Calculated properties

[HSE06] thallous chloride (space group Fm-3m), (110) slab, d_slab = 11.2 Å: electron affinity = 2.84 eV
[PBEsol] Mg2SiO4 (space group Fddd), (001) surface, 10.8 Å film: electron affinity = 3.46 eV
[r²SCAN+D3(BJ)-ATM] wolframite-type gallium orthoniobate, (010) slab, d_slab = 5.6 Å (remark: doubtful: the cells may differ in a second way, such as a distortion that only some of them made, so their differences needn't come from the stated change): electron affinity = 3.69 eV
[PBEsol] ordered Sn0.5Ge0.25Si0.25 (space group I-42d), (110) slab, H-terminated 4.3 Å slab: electron affinity = 3.24 eV
[vdW-DF2] K2CdGeO4 (space group I-4), (100) slab, d_slab = 11.8 Å: electron affinity = 4.04 eV
[HSE06] Ag3MnF7, (010) surface slab, approximately 11 Å thick, indexed in the ordered unit cell, with Na on the outermost Ag sites: electron affinity = 4.28 eV
[HISS] ordered CdS0.6Se0.2Te0.2 (space group Imm2), (010) slab, d_slab = 8.5 Å: electron affinity = 3.87 eV
[PBEsol] RbScGeBr6 (space group P312), (11-20) slab, d_slab = 10.5 Å: electron affinity = 3.61 eV
[HSE06] In3AlN3P (space group P3m1), (11-20) slab, d_slab = 3.5 Å: electron affinity = 3.40 eV
[HSEsol] AlSiP3 (space group Pnma), (100) slab, d_slab = 8.8 Å (remark: doubtful: the cells may differ in a second way, such as a distortion that only some of them made, so their differences needn't come from the stated change): electron affinity = 4.20 eV
[SG4] Ca2SF2 (space group P-3m1), (11-20) surface, 9.7 Å film: electron affinity = 1.35 eV
[PBEsol] HfSn2Se6 (space group P-31m), two-dimensional structure, 3-layer-thick film: electron affinity = 5.78 eV
[HSE06] Sc5Ga2N7 (space group C2/m), (001) slab, d_slab = 13.7 Å: electron affinity = 1.96 eV
[HISS] Mg2Cd3STe4 (space group R3m), (11-20) surface, 4.5 Å film: electron affinity = 2.97 eV
[r2SCAN] Tl4InBr5 (space group I4/m), (100) slab, d_slab = 15.5 Å: electron affinity = 3.04 eV
[PBEsol] ordered Mg0.5Cd0.5S0.75Te0.25 (space group P3m1), (11-20) slab, d_slab = 6.3 Å: electron affinity = 3.57 eV
[r²SCAN+D4] AgHgSI (space group P212121), (010) slab, d_slab = 11.3 Å: electron affinity = 4.02 eV
[HSE06] CdMn2Br6, neutral V(Mn) defect in a sheet, simulation box of 36 atoms: electron affinity = 6.56 eV
[SCAN] MgBe2P2 (space group P-3m1), (11-20) surface, 12.7 Å film: electron affinity = 3.75 eV
[rev-vdW-DF2] Hf2ZrS3Se3 (space group P31m), two-dimensional structure, 3-layer-thick film (remark: doubtful): electron affinity = 5.27 eV
[HSE06] Cu2SiS3, (010) surface slab, approximately 11 Å thick, indexed in the unit cell of the ordered structure: electron affinity = 4.09 eV
[r²SCAN+rVV10] Al3AsSb2 (space group I-4m2), (100) slab, d_slab = 6.4 Å: electron affinity = 4.94 eV
[PBEsol+D3] NaGaO2 (space group Pna21), (010) surface, 3.6 Å film: electron affinity = 2.88 eV
[r2SCAN] Cs2AgNbS4 (space group Fddd), (010) slab, d_slab = 10.6 Å: electron affinity = 3.14 eV
[r²SCAN+rVV10] ScTl5S4 (space group C2/m), two-dimensional structure, 2-layer-thick film: electron affinity = 3.79 eV
[optB88-vdW] strontium trisulfide (space group Aea2), (010) slab, d_slab = 16.1 Å: electron affinity = 3.92 eV
[r²SCAN+rVV10] K3CrH6 (space group Fm-3m), (110) slab, d_slab = 8.9 Å: electron affinity = 1.72 eV
[HSEsol] CsRbHOCl (space group Cm), (010) slab, d_slab = 6.5 Å: electron affinity = 1.60 eV
[PBEsol] Tl5BiSe4 (space group C2/m), (100) surface, 8.4 Å film: electron affinity = 3.91 eV
[PBEsol] ordered Sn0.25Ge0.75S0.5Se0.5 (space group R3m), (11-20) slab, d_slab = 7.8 Å: electron affinity = 4.03 eV
[r²SCAN+SOC] Li3YAs2 (space group P-3m1), (11-20) slab, d_slab = 12.6 Å: electron affinity = 2.98 eV
[r2SCAN] BaTaRhO6 (space group P312), (11-20) slab, d_slab = 5.3 Å: electron affinity = 5.34 eV